When a (100)-oriented surface of Cd4ZnS3Se2 (Imm2) (6.2 Å thick layer) is calculated with DFT (PBEsol), the conduction band minimum below the vacuum level is 4.10 eV. We ran DFT (PBEsol) on Cs2Cd2I5Br (I4/mmm) and found that its bulk modulus is 24 GPa. We ran DFT (LDA) on a sheet of GeAsSe (Pnna) (3 layers) and found that its IP is 5.51 eV. When a (11-20)-oriented surface of Hg2SSe (P3m1) (4.3 Å thick layer) is calculated with PBE+D3(BJ) (remark: doubtful: it includes the strain energy of another functional's geometry), the specific surface energy is 0.27 J/m². We ran DFT (PBEsol) on a (11-20)-oriented surface of NiCoO2 (R-3m) (8.3 Å thick layer) and found that its specific surface energy is 1.48 J/m². We ran optB88-vdW on In4Ga2TeSe5 (Cm) and found that its E_form is -0.52 eV atom⁻¹. When the (11-20) surface of TaNbC2 (R-3m) (9.4 Å film) is calculated with DFT (LDA), the specific surface energy is 3.68 J/m². When a neutral Se-on-Te antisite defect (Se_Te) (5-fold site) in Y4SeSTe4 (Imm2) (30-atom simulation cell) is calculated with DFT (r2SCAN), the avg. 1NN radial relaxation around the defect (+ outward, − inward) is -0.107 Å and the largest displacement of a host atom is 0.429 Å. When the (11-20) surface of CdHgSTe (R3m) (6.5 Å film) is calculated with DFT (PBEsol), the conduction band minimum below the vacuum level is 4.38 eV. We ran DFT (PBE) on Ta4Nb2CN5 (Pm) and found that its a-axis lattice constant is 5.235 Å, its lattice parameter b is 2.923 Å and its c-axis length is 9.138 Å. When a (100)-oriented surface of wurtzite-derived ZnSiN2 (7.9 Å thick layer) is calculated with DFT (PBEsol), the computed electronic band gap is 2.09 eV. When a Cd-on-Li substitution (Cd_Li) (6-fold site) in alpha-Li3N (1 out of 24) is calculated with DFT (PBEsol), the a-axis lattice constant is 3.684 Å, the c-axis length is 3.867 Å, the avg. dopant–NN distance (6 neighbors) is 2.275 Å and the per-atom volume change ΔV/V0 is 4.810 %. We ran DFT (PBEsol) on SnSi5Ge6 (Pm) (remark: doubtful: the gap is so narrow that the bands may be inverted) and found that its harmonic average of the effective mass of holes over crystal directions is 0.123 mₑ. When the (100) surface of PdNiSi2 (Pmn21) (6.8 Å film) is calculated with revPBE, the near-Fermi-level density of states (DOS, window half-width ≈ 0.2 eV) is 0.423 states/eV per atom. We ran PET-MAD-S 1.6 (machine-learned potential) on Sn2PbGe3Si4 (Pm) and found that its E_form is 0.18 eV atom⁻¹. When a nanosheet of InGaS2 (P63mc) (1L) is calculated with r²SCAN+D3(BJ), the harmonic average of the effective mass of holes over crystal directions is 3.453 mₑ.